Simulation summary

Q: What does r2SCAN meta-GGA give for CaMgGe [F-43m]?
A: The volume per atom is 26 Å³ per atom.

Task: estimate the DFT-LDA result for the (11-20) surface of Mg2Cl3Br [P-6m2] (8.6 Å film) (remark: doubtful: it includes the strain energy of another functional's geometry).
Answer: surface formation energy 0.2 J/m^2